First-principles data

Within r2SCAN+rVV10, a surface Ir atom (bonded to 9 Ir, and to Cl and Si of the adsorbate; 0.1 Å above the adsorbate-free surface's top heavy atom) beside reacted Si2Cl6 (split into Cl2Si (on Ir), Cl3Si (on Ir) and Cl (on Ir)) on clean Ir(111) (surface concentration Γ = 0.98 nm⁻²) (remark: other products may be lower) is found to have an Ir-Ir bond length (min) of 2.67 Å, a maximum Ir–Ir bond length of 2.78 Å, an interatomic distance of the Ir-Cl bond (substrate to adsorbate) of 2.57 Å and an interatomic distance of the Ir-Si bond (substrate to adsorbate) of 2.87 Å.